First-principles data

When Mg_Ga in Sr2LaGaO5 (strontium lanthanum gallium oxide) (space group #69) (defect formation energy minimized over growth conditions) is calculated with r²SCAN with HSE06 band edges, the formation energy ΔEf with the Fermi level at the center of the bandgap is -0.04 eV. We ran r²SCAN with HSE06 band edges on Si_Hf in Na2HfSi2O7 (space group #2) (defect formation energy minimized over growth conditions) (remark: further charges may be stable) and found that its formation energy at the VBM for charge state +1 is 0.36 eV and its formation energy at the VBM for charge state 0 is 1.79 eV. When RuP3 (space group P-1) is calculated with DFT (r2SCAN), the hole polaron effective mass is 1.5 mₑ. When Y2PdPtIn4 intermetallic (space group #38) is calculated with DFT (r2SCAN), the zz component of the Pt electric-field-gradient tensor in its principal axis system is 11.3 ×10²¹ V/m² and the EFG asymmetry parameter η at the Pt site is 0.15. When C_O in zircon-type YPO4 is calculated with r²SCAN with HSE06 band edges (remark: further charges may be stable), the (2+/4+) thermodynamic transition level above the valence band edge is 1.21 eV and the (2+/4+) thermodynamic transition level below the conduction band edge is 6.61 eV. We ran DFT (r2SCAN) on a neutral Ir vacancy in Cr3Ir (space group Pm-3n) (Ir-rich) and found that its formation energy is 3.35 eV. We ran r²SCAN+rVV10 on the 197Au Mössbauer spectrum of K4AuICl2 (space group P2/m) and found that its quadrupolar splitting for Au is 0.44 mm/s, its zz component of the Au electric-field-gradient tensor in its principal axis system is 4.13 ×10²¹ V/m² and its EFG asymmetry parameter η at the Au site is 0.30. We ran DFT (r2SCAN) on the 197Au Mössbauer effect in MoNi2Au intermetallic (space group #123) and found that its quadrupolar splitting for Au is 1.34 mm/s, its zz component of the Au electric-field-gradient tensor in its principal axis system is 12.6 ×10²¹ V/m² and its EFG asymmetry parameter η at the Au site is 0.00. When Ni8Te (nickel telluride) (space group #139) is calculated with r²SCAN + SOC, the m_orb(Te) for M ∥ c is -0.003 μB and the orbital moment per Te atom (M ∥ a) is -0.006 μB. When ZnO (zinc oxide) (space group #186) is calculated with DFT (r2SCAN), the spectrally integrated Raman efficiency (all bands) is 19 ×10⁻⁹ per cm per sr. We ran r²SCAN+rVV10 on Na2MgPaTe4 (sodium magnesium protactinium telluride) (space group #10) and found that its mean net atomic charge of Na from Bader analysis is 0.85 e, its mean net atomic charge of Mg from Bader analysis is 1.65 e, its mean net atomic charge of Pa from Bader analysis is 1.93 e and its mean net atomic charge of Te from Bader analysis is -1.32 e. When Fe7Co2 intermetallic (space group #164) is calculated with r²SCAN + SOC, the magnetocrystalline anisotropy constant is 0.22 MJ/m³ and the magnetic anisotropy energy (MAE) is 0.016 meV per magnetic atom. We ran DFT (r2SCAN) on Mn2CrSi (space group Fm-3m) (remark: elastically unstable) and found that its C11 is 10.0 GPa and its C44 is 40.9 GPa. We ran r²SCAN+U on Ni3Se4O10Cl2 (space group #12) (temperature: 300 K) and found that its cutoff frequency for 90% of the phonon heat transport is 246 cm⁻¹. We ran DFT (r2SCAN) on Ta2IrAu intermetallic (space group #123) and found that its abs(CQ) for Ir is 140 MHz, its highest pure quadrupole resonance frequency of iridium is 69.9 MHz, its zz component of the Au electric-field-gradient tensor in its principal axis system is -24.5 ×10²¹ V/m², its EFG asymmetry parameter η at the Au site is 0.00, its abs(CQ) for Au is 324 MHz and its highest pure quadrupole resonance frequency of gold is 162 MHz. When Sr2IrPtN (strontium iridium platinum nitride) (space group #123) is calculated with DFT (r2SCAN), the abs(CQ) for Ir is 1245 MHz and the highest pure quadrupole resonance frequency of iridium is 623 MHz. We ran r²SCAN+rVV10 on Sr8PtBi5 intermetallic (space group #82) and found that its zz component of the Pt electric-field-gradient tensor in its principal axis system is -6.20 ×10²¹ V/m² and its EFG asymmetry parameter η at the Pt site is 0.00. We ran DFT (r2SCAN) on W2Cr3Si (tungsten chromium silicide) (space group #166) and found that its Weiss temperature is -143 K. We ran r²SCAN + SOC on MnTaTe4 (space group P2/m) and found that its mL(Mn) with the spin axis along [0.26 0 1] is 0.055 μB, its mL(Ta) with the spin axis along [0.26 0 1] is -0.046 μB and its m_orb(Mn) for M ∥ b is 0.048 μB. When C on N's site in Tb3ONSe2 (space group C2/m) (in the growth that favours it most) is calculated with r²SCAN with HSE06 band edges, the formation energy at the VBM for charge state +3 is 0.31 eV. We ran DFT (r2SCAN) on Ba2CuAu6Ga intermetallic (space group #166) and found that its zz component of the Au electric-field-gradient tensor in its principal axis system is -28.0 ×10²¹ V/m², its EFG asymmetry parameter η at the Au site is 0.30, its abs(CQ) for Au is 371 MHz and its highest pure quadrupole resonance frequency of gold is 188 MHz. When CaLa3Zn2 intermetallic (space group #123) is calculated with DFT (r2SCAN), the zz component of the Ca electric-field-gradient tensor in its principal axis system is 0.67 ×10²¹ V/m², the EFG asymmetry parameter η at the Ca site is 0.00, the abs(CQ) for Ca is 0.659 MHz, the highest pure quadrupole resonance frequency of calcium is 0.141 MHz, the zz component of the Zn electric-field-gradient tensor in its principal axis system is 0.41 ×10²¹ V/m² and the EFG asymmetry parameter η at the Zn site is 0.00. We ran r²SCAN + SOC on p-type transport in Sc2Rh5AlB2 (scandium rhodium aluminum boride) (space group #127) (remark: The undoped crystal's own electrons and holes change the coefficient by 10 μV/K or more up to 10²¹ per cm³ at 300 K, up to 10²¹ at 600 K and up to 10²¹ at 900 K, and the second set's often at heavier doping and lower temperature too. Those values hang on the overlap, and on giving electrons and holes the same relaxation time. r2SCAN can close a real gap) and found that its maximum power factor divided by relaxation time at 600 K is 19 ×10¹⁰ W/(m K² s) and its maximum power factor divided by relaxation time at 900 K is 19 ×10¹⁰ W/(m K² s). We ran r²SCAN+rVV10 with HSE06 band edges on a hexagonal CuS(0001)/orthorhombic Y3TaO7(110) stack (remark: this method failed a lab check: a barrier's change between two metals on one substrate) and found that its electron Schottky barrier is 2.08 eV and its hole Schottky barrier is 2.99 eV.